First-principles data

1. ordered Hf₀.₅Zr₀.₅NiSn (R3m, #160), +2% uniaxial strain parallel to [0001]: PET-MAD-S 1.6+D3(BJ) (machine-learned potential) E_strained − E_unstrained 3.751 meV/atom, uniaxial normal stress (compression negative) 3.207 GPa
2. GeSi₂O₆ (C2, #5), under uniaxial strain of +1.5% in the [010] direction, other dimensions fixed: GGA-PBE E_strained − E_unstrained 0.452 meV/atom, uniaxial normal stress (compression negative) 1.163 GPa
3. niobium vanadium oxide NbVO₅ (Pmn2₁, #31), -2% uniaxial strain parallel to [010]: r²SCAN (remark: doubtful) E_strained − E_unstrained 2.675 meV/atom
4. LiBe2SiGe (P4/nmm), -1.5% biaxial strain in the (001) plane: GGA-PBE E_strained − E_unstrained 3.199 meV/atom, mean biaxial stress (tension positive) -2.665 GPa
5. AlBN2 (R3m), +2% biaxial strain in the (0001) plane: SevenNet-l3i5 (machine-learned potential) E_strained − E_unstrained 10.98 meV/atom, mean biaxial stress (tension positive) 10.11 GPa
6. K₃CO₃F (R-3c, #167), (10-10) in-plane biaxial strain of +2%: MACE-MPA-0 (machine-learned potential) E_strained − E_unstrained 1.754 meV/atom, mean biaxial stress (tension positive) 0.787 GPa
7. Nb3Mo3PtAl (R3), +1% uniaxial strain along [0001]: PET-OMAD-S (machine-learned potential) E_strained − E_unstrained 0.997 meV/atom, uniaxial normal stress (compression negative) 2.018 GPa
8. niobium nitride NbN (I4₁md, #109), (001) in-plane biaxial strain of -2.25%: GGA-PBE E_strained − E_unstrained 28.43 meV/atom, mean biaxial stress (tension positive) -18.92 GPa
9. hexagonal CsMgCl3 (P63/mmc), -4.5% biaxial strain in the (0001) plane, other dimensions held: GGA-PBE E_strained − E_unstrained 16.88 meV/atom, mean biaxial stress (tension positive) -2.005 GPa
10. barium strontium titanium oxide Ba₂SrTi₃O₉ (Cmmm, #65), +1.2% uniaxial strain parallel to [100]: r²SCAN E_strained − E_unstrained 1.530 meV/atom, uniaxial normal stress (compression negative) 3.513 GPa
11. ordered Ba₀.₅Sr₀.₅Si₂ (P2/m, #10), (010) in-plane biaxial strain of -0.75%: PET-MAD-S 1.6 (machine-learned potential) E_strained − E_unstrained 0.769 meV/atom, mean biaxial stress (tension positive) -0.691 GPa
12. 3R-ScCuO₂, +1.2% uniaxial strain parallel to [0001]: GGA-PBE E_strained − E_unstrained 1.595 meV/atom
13. SiO₂ (C222₁, #20), (001) in-plane biaxial strain of +1%: r²SCAN E_strained − E_unstrained 0.200 meV/atom, mean biaxial stress (tension positive) 0.658 GPa
14. Zn2SeTe (P-4m2), +1% biaxial strain in the (100) plane, other dimensions held: GGA-PBEsol E_strained − E_unstrained 1.399 meV/atom, mean biaxial stress (tension positive) 1.300 GPa
15. ordered Cd₀.₅Zn₀.₅Te (Pmm2, #25), +1.5% (001) biaxial strain, out-of-plane dimension fixed: PET-MAD-S 1.6 (machine-learned potential) E_strained − E_unstrained 3.914 meV/atom, mean biaxial stress (tension positive) 1.272 GPa
16. LuGaO3 (P63/mmc), -1.2% uniaxial strain along [1-100]: GGA-PBEsol E_strained − E_unstrained 1.038 meV/atom, uniaxial normal stress (compression negative) -2.229 GPa